At the r2SCAN+rVV10 level, cation-codoped polar orthorhombic ZrO2 containing Y (3.12% of cation sites) and Ta (3.12% of cation sites) (σ = 0, Zr30YTaO64 SQS (one configuration), homogeneous P reversal through Pbcm, O anions traversing the metal planes) shows a volume per cation site (at the transition state) of 33.11 Å³ and a theoretical band gap (at the transition state) of 4.25 eV.
According to PBE0-D3(BJ), the gas-phase reaction Ti(C5Me5)(OMe)3 + H2O → Ti(C5Me5)(OH)(OMe)2 + MeOH (remark: not checked against measurements) has a reaction enthalpy at 298 K of 10.4 kJ/mol and a reaction entropy at 298 K and 1 bar of 17 J/(mol K).
At the HSE06 level, one H trapped in an O vacancy in amorphous InGaZnO4 (Fermi level at the CB minimum, reservoirs ½O2 and ½H2) (remark: a learned potential made the glass; not checked against measurements) shows a standard deviation over sites of the formation energy (charge +1) of 0.33 eV.
At the transition-state theory with Eckart tunneling on r2SCAN-D4//ωB97X-D3(BJ) level, the gas-phase reaction HCl + cyclo[OSiH2OSiH2OSiH2] → HOSiH2OSiH2OSiH2Cl (second reactant: a molecular model of a siloxane ring of three Si; surface modeled: silica) (remark: not checked against measurements; part of the path wasn't followed, so the barrier may be higher) shows a log10 of the rate constant in cm³ molecule⁻¹ s⁻¹ (100 °C, high-pressure limit) of -23.7, a log10 of the rate constant in cm³ molecule⁻¹ s⁻¹ (200 °C, high-pressure limit) of -21.3, a log10 of the rate constant in cm³ molecule⁻¹ s⁻¹ (300 °C, high-pressure limit) of -19.7 and a log10 of the rate constant in cm³ molecule⁻¹ s⁻¹ (400 °C, high-pressure limit) of -18.6.